Computed values

Within HSE06, Mg at the Zn position paired with N at the O position in InGaZnO<sub>4</sub> (space group #10) (atomically ordered alloy) is found to have a (0/-1) acceptor level above the valence band of 2.04 eV and a (0/-1) acceptor level below the conduction band of 0.94 eV.
Dy at the Bi position in AgBi<sub>2</sub>InS<sub>5</sub> (space group #36) (under growth conditions most conducive to the defect, on the 4a site at (0, 0.35, 0.28)) was studied in r2SCAN with HSE06 band edges (remark: further charges may be stable), where its formation energy E<sub>f</sub> of the defect with charge +2 for a Fermi level at the top of the valence band equals 0.68 eV, its formation energy E<sub>f</sub> of the defect with charge 0 for a Fermi level at the top of the valence band equals 0.59 eV and its formation energy E<sub>f</sub> of the defect with charge -2 for a Fermi level at the top of the valence band equals 3.92 eV.
The (01-12) face of Zr<sub>8</sub>C<sub>5</sub>N<sub>3</sub> (space group #166) (outermost layer Zr<sub>4</sub>C<sub>2</sub>N<sub>2</sub>, subsurface Zr<sub>4</sub>C<sub>3</sub>N) was studied in r2SCAN, where its E<sub>vac</sub> − E<sub>F</sub> equals 2.83 eV.
Within r2SCAN, the (100) face of MnPt<sub>3</sub>O<sub>6</sub> (space group #65) (outermost layer half a plane of Pt, subsurface 2 O, from the bulk band edges) is found to have an E<sub>vac</sub> − E<sub>CBM</sub> of 5.17 eV.
Within r2SCAN with HSE06 band edges, N on S's site in RbLiHfS3 (space group Cmcm) (site 8f at 0 0.38 0.54) is found to have a N<sub>unpaired</sub> (q = +2) of 1, a N<sub>unpaired</sub> (q = +1) of 0.00 and a N<sub>unpaired</sub> (q = -1) of 0.00.
Vacancy-mediated O self-diffusion in B4 ZnO (ion charge: -2, path: the easiest) was studied in r2SCAN on a learned potential's paths, where its migration energy equals 1.35 eV.
Within r2SCAN with HSE06 band edges, Mg at the Y position in CaY<sub>2</sub>O<sub>4</sub> (space group #63) is found to have a zero-phonon line for electron capture in charge state 0 of 3.56 eV, a lattice relaxation energy for electron capture by the 0 charge state of 1.27 eV, an avg. phonon energy (e⁻ capture at q = 0) of 46 meV, a lower bound on the Huang–Rhys factor S for electron capture in charge state 0 of 27.5, a configuration-coordinate crossing-point barrier for electron capture by the 0 charge state of 1.04 eV and an E<sub>em</sub> (radiative e⁻ capture, initial charge 0) of 2.30 eV.
Ga at the Cd position paired with a H interstitial in sphalerite-type CdTe was studied in HSE06, where its E<sub>b</sub> for Ga<sub>Cd</sub> (q = +1) + H<sub>i</sub> (q = +1) → (Ga<sub>Cd</sub>-H<sub>i</sub>) (q = +2) (energy released on pairing) equals -0.33 eV and its E<sub>b</sub> for Ga<sub>Cd</sub> (q = +1) + H<sub>i</sub> (q = -1) → (Ga<sub>Cd</sub>-H<sub>i</sub>) (q = 0) (energy released on pairing) equals 1.12 eV.